Calculations on the gas-phase protolysis Ti(N(CH3)2)4 + (CH3)3CNH2 → Ti((CH3)3CNH)(N(CH3)2)3 + HN(CH3)2 with PW6B95-D3(BJ)//ωB97X-D3(BJ) (remark: the same calculation in ωB97M-V missed its lab check on activation energies) yield an activation enthalpy at 298 K (from separated reactants, singlet path) of 50.5 kJ/mol.
Calculations on the reaction of MoF6 with CH3SH to form Mo(CH3S)F5 and HF in the gas phase with ωB97M-V//ωB97X-D3(BJ) (remark: this method missed its lab check on activation energies) yield an activation enthalpy at 298 K (from separated reactants, singlet path) of 63.3 kJ/mol.
With ωB97M-V//ωB97X-D3(BJ), we obtain for the bimolecular gas-phase exchange TaI5 + GeH4 → TaHI4 + GeH3I (remark: not checked against measurements) an activation enthalpy at 298 K (from separated reactants, singlet path) of 69.9 kJ/mol.
With ωB97M-V//ωB97X-D3(BJ), we obtain for the gas-phase protolysis PtF6 + CH3C(O)OH → Pt(CH3C(O)O)F5 + HF (remark: this method missed its lab check on activation energies; strong spin-orbit coupling is left out) an activation enthalpy at 298 K (from separated reactants, triplet path) of -22.0 kJ/mol.
Calculations on ligand exchange between RuF5 and SiH3N(CH3)2 to give Ru(N(CH3)2)F4 and SiH3F in the gas phase with ωB97M-V//ωB97X-D3(BJ) (remark: not checked against measurements) yield an activation enthalpy at 298 K (from separated reactants, quartet path) of -168.2 kJ/mol.
Calculations on the bimolecular gas-phase exchange NbBr5 + SiH(CH3)3 → NbHBr4 + SiBr(CH3)3 with PBE0-D3(BJ)//ωB97X-D3(BJ) (remark: not checked against measurements) yield an activation enthalpy at 298 K (from separated reactants, singlet path) of 28.1 kJ/mol.
With PW6B95-D3(BJ)//ωB97X-D3(BJ), we obtain for the bimolecular gas-phase exchange NbHCl4 + SiH4 → NbH2Cl3 + SiH3Cl (remark: not checked against measurements) an activation enthalpy at 298 K (from separated reactants, singlet path) of 75.9 kJ/mol.
Calculations on the gas-phase protolysis MoH2Cp2 + HN(CH3)2 → MoH(N(CH3)2)Cp2 + H2 with PBE0-D3(BJ)//ωB97X-D3(BJ) (remark: the same calculation in ωB97M-V missed its lab check on activation energies) yield an activation enthalpy at 298 K (from separated reactants, singlet path) of 268.6 kJ/mol.
With r2SCAN-D4//ωB97X-D3(BJ), we obtain for the reaction of SiH2Cl2 with CH3SH to form SiHCl2SCH3 and H2 in the gas phase (remark: the same calculation in ωB97M-V missed its lab check on activation energies) an activation enthalpy at 298 K (from separated reactants, singlet path) of 148.4 kJ/mol.
Calculations on the gas-phase protolysis Ru(acac)2(CO)2 + HI → Ru(acac)I(CO)2 + Hacac (Hacac: acetylacetone (enol), acac: acetylacetonate) with r2SCAN-D4//ωB97X-D3(BJ) (ωB97X-V for some structures) (remark: the same calculation in ωB97M-V missed its lab check on activation energies) yield an activation enthalpy at 298 K (from separated reactants, singlet path) of 52.6 kJ/mol.
Calculations on the gas-phase protolysis Al(C2H5)2(OH) + H2O → Al(C2H5)(OH)2 + C2H6 with r2SCAN-D4//ωB97X-D3(BJ) (remark: the same calculation in ωB97M-V missed its lab check on activation energies) yield an activation enthalpy at 298 K (from separated reactants, singlet path) of -31.2 kJ/mol.
Calculations on the gas-phase reaction Hf(CH3)2Cp2 + SiH(NH2)3 → HfH(CH3)2Cp + Si(NH2)3(cyclo[CHCHCHCHCH]) (second reactant: a molecular model of a hydride on nitride; surface modeled: silicon nitride) with r2SCAN-D4//ωB97X-D3(BJ) (remark: not checked against measurements; the saddle lies below the separated products; another of the model's groups binds in the highest saddle, which may lie too low) yield an activation enthalpy at 298 K (from separated reactants, singlet path) of 134.1 kJ/mol.
With r2SCAN-D4//ωB97X-D3(BJ), we obtain for the protolytic ligand substitution of Co(CH2CHCH2)(CO)3(g) with (CH3)3CNH2(g) that produces Co((CH3)3CNH)(CO)3(g) and releases CH3CHCH2(g) (remark: the same calculation in ωB97M-V missed its lab check on activation energies; the saddle lies below the separated products) an activation enthalpy at 298 K (from separated reactants, singlet path) of 89.7 kJ/mol.
With ωB97M-V//ωB97X-D3(BJ), we obtain for the gas-phase abstraction Pt(CH3)2(cod) + Br → Pt(CH2)(CH3)(cod) + HBr (cod: 1,5-cyclooctadiene) (remark: this method missed its lab check on activation energies; the saddle lies below the separated products) an activation enthalpy at 298 K (from separated reactants, doublet path) of 15.1 kJ/mol.
Calculations on the reaction of In(CH3)3 with HBr to form In(CH3)2Br and CH4 in the gas phase with CCSD(T)//ωB97X-D3(BJ) (remark: the same calculation in ωB97M-V missed its lab check on activation energies; its basis overbinds saddles with such heavy atoms, so the barrier is probably too low) yield an activation enthalpy at 298 K (from separated reactants, singlet path) of 2.1 kJ/mol.
With PBE0-D3(BJ)//ωB97X-D3(BJ), we obtain for the gas-phase abstraction Sc(Me-amd)Cp2 + CH3 → Sc(CH3NC(CH3)NCH2)Cp2 + CH4 (Me-amd: N,N'-dimethylacetamidinate) (remark: the same calculation in ωB97M-V missed its lab check on activation energies) an activation enthalpy at 298 K (from separated reactants, doublet path) of 11.4 kJ/mol.
Calculations on the reaction of VCl4 with SiH2Cl2 to form V(SiHCl2)Cl3 and HCl in the gas phase with r2SCAN-D4//ωB97X-D3(BJ) (remark: not checked against measurements; spin-contaminated) yield an activation enthalpy at 298 K (from separated reactants, doublet path) of 154.5 kJ/mol.
Calculations on the gas-phase addition WO2Cl2 + HF → WO(OH)Cl2F with ωB97M-V//ωB97X-D3(BJ) (remark: not checked against measurements; part of the path wasn't followed, so the barrier may be higher) yield an activation enthalpy at 298 K (from separated reactants, singlet path) of 24.4 kJ/mol.
Calculations on the abstraction reaction Si(CH3)4 + NH2 → Si(CH2)(CH3)3 + NH3 in the gas phase with CCSD(T)//ωB97X-D3(BJ) (remark: the same calculation in ωB97M-V missed its lab check on activation energies) yield an activation enthalpy at 298 K (from separated reactants, doublet path) of 34.4 kJ/mol.
With CCSD(T)//ωB97X-D3(BJ), we obtain for the addition channel of the gas-phase WO2Cl2 + GeH4 reaction leading to W(GeH3O)(OH)Cl2 (remark: not checked against measurements; strong spin-orbit coupling is left out; its basis overbinds saddles with such heavy atoms, so the barrier is probably too low) an activation enthalpy at 298 K (from separated reactants, singlet path) of 210.8 kJ/mol.
With ωB97M-V//ωB97X-D3(BJ), we obtain for the gas-phase oxidative addition Rh(Me-amd)(CO)2 + CH4 → RhH(Me-amd)(CH3)(CO)2 (Me-amd: N,N'-dimethylacetamidinate) (remark: this method missed its lab check on activation energies) an activation enthalpy at 298 K (from separated reactants, singlet path) of 160.2 kJ/mol.
With ωB97M-V//ωB97X-D3(BJ), we obtain for the bimolecular gas-phase exchange PtCl2(CO)2 + In(CH3)3 → Pt(CH3)Cl(CO)2 + In(CH3)2Cl (remark: not checked against measurements) an activation enthalpy at 298 K (from separated reactants, singlet path) of 22.5 kJ/mol.
Calculations on the reaction of SiH2I2 with SiHCl3 to form SiHI2SiCl3 and H2 in the gas phase with CCSD(T)//ωB97X-D3(BJ) (remark: not checked against measurements; its basis overbinds saddles with such heavy atoms, so the barrier is probably too low) yield an activation enthalpy at 298 K (from separated reactants, singlet path) of 280.5 kJ/mol.
With PBE0-D3(BJ)//ωB97X-D3(BJ), we obtain for the gas-phase oxidative-addition pathway from CuI + H2O to CuH(OH)I (remark: the same calculation in ωB97M-V missed its lab check on activation energies; part of the path wasn't followed, so the barrier may be higher) an activation enthalpy at 298 K (from separated reactants, triplet path) of 269.5 kJ/mol.
With PBE0-D3(BJ)//ωB97X-D3(BJ), we obtain for the gas-phase reaction HfCp2Cl2 + Si(NH2)4 → Hf(NH2)CpCl2 + Si(NH2)3(cyclo[CHCHCHCHCH]) (second reactant: a molecular model of an amino group; surface modeled: silicon nitride) (remark: not checked against measurements; the saddle lies below the separated products; another of the model's groups binds in the highest saddle, which may lie too low) an activation enthalpy at 298 K (from separated reactants, singlet path) of 102.7 kJ/mol.
Calculations on the gas-phase protolysis Ir(CH2CHCHCH2)Cp + CH3OH → Ir(CH2CHCHCH2)(CH3O) + CpH with ωB97M-V//ωB97X-D3(BJ) (remark: this method missed its lab check on activation energies; the saddle lies below the separated products) yield an activation enthalpy at 298 K (from separated reactants, singlet path) of 146.3 kJ/mol.
With CCSD(T)//ωB97X-D3(BJ), we obtain for the reaction of SiH2ClOH with H2O to form SiH2(OH)2 and HCl in the gas phase (remark: the same calculation in ωB97M-V missed its lab check on activation energies) an activation enthalpy at 298 K (from separated reactants, singlet path) of 69.6 kJ/mol.
With CCSD(T)//ωB97X-D3(BJ), we obtain for the bimolecular gas-phase exchange Pt(CH3)2(CO)2 + AlH3 → PtH(CH3)(CO)2 + AlH2(CH3) (remark: not checked against measurements; a lower saddle may exist; its basis overbinds saddles with such heavy atoms, so the barrier is probably too low) an activation enthalpy at 298 K (from separated reactants, singlet path) of -31.6 kJ/mol.
With PBE0-D3(BJ)//ωB97X-D3(BJ), we obtain for the reaction of Pt(CH3)2(CO)2 with HCOOH to form Pt(HCOO)(CH3)(CO)2 and CH4 in the gas phase (remark: the same calculation in ωB97M-V missed its lab check on activation energies) an activation enthalpy at 298 K (from separated reactants, singlet path) of 101.6 kJ/mol.
With ωB97M-V//ωB97X-D3(BJ), we obtain for the gas-phase ligand exchange Ti(CH3)2Cp2 + AlCl3 → Ti(CH3)Cp2Cl + Al(CH3)Cl2 (remark: not checked against measurements; the saddle lies below the separated products) an activation enthalpy at 298 K (from separated reactants, singlet path) of -60.5 kJ/mol.
With PW6B95-D3(BJ)//ωB97X-D3(BJ), we obtain for the gas-phase reaction Rh(hfac)(CO)2 + SiH2Cl2 → RhH(SiHCl2)(hfac)(CO)2 (hfac: hexafluoroacetylacetonate) (remark: the same calculation in ωB97M-V missed its lab check on activation energies) an activation enthalpy at 298 K (from separated reactants, singlet path) of 51.2 kJ/mol.
With PBE0-D3(BJ)//ωB97X-D3(BJ), we obtain for the gas-phase reaction Pt(acac)2 + O → Pt(CH3C(O)CHC(CH2)O)(acac) + OH (acac: acetylacetonate) (remark: the same calculation in ωB97M-V missed its lab check on activation energies) an activation enthalpy at 298 K (from separated reactants, triplet path) of -3.0 kJ/mol.